{"compound": "PtGdP", "space_group": "P-6m2, hexagonal", "system": "(10-10) surface, outermost layer P, subsurface Gd", "method": "r²SCAN", "work function [eV]": 4.88}
{"compound": "Sr5Ag2Zn", "space_group": "I4/mcm", "system": "(110) surface, ending in Ag over 2 Sr", "method": "r²SCAN", "work function [eV]": 2.88}
{"compound": "C15b Ni4MgLa", "system": "(1 1 1) surface, outermost layer a half layer of Ni, subsurface Mg", "method": "r²SCAN", "work function [eV]": 3.56}
{"compound": "Ca3Pt7Al2", "space_group": "R-3m", "system": "(0001) surface, ending in half a plane of Pt over Ca", "method": "r²SCAN", "work function [eV]": 3.26}
{"compound": "ZrNiBaS3", "space_group": "Cmcm, orthorhombic", "system": "(0 0 1) surface, outermost layer BaNiS, subsurface S", "method": "r²SCAN", "work function [eV]": 2.76}
{"compound": "Fe3MnSi4", "space_group": "R3, rhombohedral", "system": "(01-12) surface, outermost layer a half layer of Si, subsurface Si and FeSi", "method": "r²SCAN", "work function [eV]": 4.73}
{"compound": "Al13Ba7", "space_group": "P-3m1, trigonal", "system": "(0001) surface, outermost layer Al, subsurface Ba", "method": "r²SCAN", "work function [eV]": 2.92}
{"compound": "In8CoHo2", "space_group": "P4/mmm, tetragonal", "system": "(0 0 1) surface, outermost layer HoIn, subsurface 2 In", "method": "r²SCAN", "work function [eV]": 3.73}
{"compound": "IrCuAl2", "space_group": "Cmme", "system": "(110) surface, ending in IrCuAl2 over IrCuAl2", "method": "r²SCAN", "work function [eV]": 4.81}
{"compound": "Ga4Au2YCa", "space_group": "Amm2, orthorhombic", "system": "(0 1 1) surface, outermost layer Y, subsurface Au", "method": "r²SCAN", "work function [eV]": 2.96}
{"compound": "Ir2Gd", "space_group": "Fd-3m, cubic", "system": "(1 1 1) surface, outermost layer Gd, subsurface 3 Ir", "method": "r²SCAN", "work function [eV]": 2.09}
{"compound": "VPrGe3", "space_group": "P63/mmc, hexagonal", "system": "(10-11) surface, outermost layer a half layer of Ge, subsurface Ge", "method": "r²SCAN", "work function [eV]": 4.35}